r²SCAN+D3(BJ)-ATM predicts that a neutral Mg-on-Zn antisite (site 2 of 5) in Mg2CdZn5O8 (R3m) (48-atom cell) has a calculated max. energy gap near EF of 0.735 eV and a calculated HOMO-LUMO gap of 0.735 eV.
hybrid DFT (HSE06) predicts that Si substituting for P in Al8PAs6Sb (Pmm2) (1 in 4) has a calculated max. energy gap near EF of 1.222 eV and a calculated HOMO-LUMO gap of 0.000 eV.
hybrid DFT (HSE06) gives CaLaCuSe2Te (Cmcm) a calculated max. energy gap near EF of 1.589 eV and a calculated HOMO-LUMO gap of 1.589 eV.
r²SCAN+rVV10 predicts that NiRhF6 (R-3) (remark: doubtful) has a calculated max. energy gap near EF of 1.663 eV.